First-principles data

the reaction MoH2(EtCp)2* → MoH2(cyclo[C(CH2CH2)CHCHCHCH])(EtCp)* + H* on Mo(110) precovered with 9.1 CO per nm², 1.75 nm² cell by harmonic transition-state theory on rev-vdW-DF2 (remark: this method missed its lab check on clean surfaces' barriers; the barrier may be far too high, as the path may not begin at the reactant's lowest pose; may be too fast, as any rise to the separated fragments isn't counted) -> log10 of the reactive uptake coefficient at 300 °C, excluding site blocking by the layer -1.2